First-principles data

tetragonal ordered Mg2Si0.5Ge0.5 (P4/mmm)
functional: r2SCAN+D3(BJ)
cell volume per atom: 21 Å³/atom

SnGe (Pmm2)
functional: PBE
distance from tin to the furthest atom in its first coordination sphere: 2.820 Å

monoclinic PbSi5N8 (Pm)
functional: PBEsol
theoretical density: 4.783 g cm⁻³
avg. NN distance rNN: 1.764 Å
cell parameter a: 7.666 Å
unit-cell parameter b: 2.998 Å
unit-cell parameter c: 7.877 Å
β (conventional cell): 118.2 degrees

PbTiO2S (Pmm2)
functional: r²SCAN
remark: doubtful: it includes the strain energy of another functional's geometry
formation energy per atom: -2.0 eV atom⁻¹

Ti3SnS8, 2D form
functional: r²SCAN
remark: doubtful: the gap is so narrow that the bands may be crossed or inverted
calculated bandgap: 0.1 eV

TiNbN2 (P4/mmm), on the lattice of ZrNbN2
functional: RPBE
D(E) averaged from about 0.2 eV below to about 0.2 eV above EF: 0.587 states/eV per atom

PtAl3 (P2/m)
functional: LAK
cell volume per atom: 17 Å³/atom

AlB2-type magnesium diboride (P6/mmm)
functional: PBEsol
elastic-constant Debye temperature TD: 1075 K
expt.: Debye temperature = 750 K (AlB2 type, calorimetric, specific heat)